DFT results

formula; symmetry; case; functional; remark; result
PdPtSSe3; P1, #1; -; LDA; -; density of states within about 0.4 eV of the Fermi level 0.221 states/eV per atom
C10H12Cl2AgN4O2; P-1, #2; 3 GPa; HSE06+D3(BJ); doubtful: the average over energy may be far from the value at the Fermi level itself, and can even change the other way; density of states within about 0.4 eV of the Fermi level 0.075 states/eV per atom
Ba3La6CoIr2; P-31m; -; r2SCAN; -; density of states within about 0.4 eV of the Fermi level 1.011 states/eV per atom
Ti5NbIr6; Immm; -; HSE06; -; density of states within about 0.4 eV of the Fermi level 0.420 states/eV per atom
NbO4Ta; Pmn21, #31; 5 GPa; PBEsol; -; density of states within about 0.4 eV of the Fermi level 0.416 states/eV per atom
Ag3Ba2O6Y; P4/mmm, #123; 4 GPa; PBEsol; -; density of states within about 0.4 eV of the Fermi level 0.106 states/eV per atom
B3Cr5; I4/mcm, #140; 6 GPa; HSE06; -; density of states within about 0.4 eV of the Fermi level 0.509 states/eV per atom
Zr3PO; R3c; R3 order with 100% unlike pairs; r2SCAN; -; "density of states within about 0.4 eV of the Fermi level 0.493 states/eV per atom; energy relative to the R-3 order with 25% unlike pairs 36.54 meV/atom"
O8SbTi3Zn2; R-3m, #166; +1% (10-10) biaxial strain; LDA; -; density of states within about 0.4 eV of the Fermi level 0.359 states/eV per atom
Cu5Ag5Sn2; Pmmm; -; MS-B86bl; -; density of states within about 0.4 eV of the Fermi level 0.279 states/eV per atom
AgInSe2; Imma; -; PBEsol; -; "density of states within about 0.4 eV of the Fermi level 0.292 states/eV per atom; energy relative to the R-3m order 10.83 meV/atom"
F6RhZn; R-3, #148; -; PBEsol; -; "density of states within about 0.4 eV of the Fermi level 0.622 states/eV per atom; spin polarisation near the Fermi level -56.07 %; largest spin moment on one atom 0.653 μB"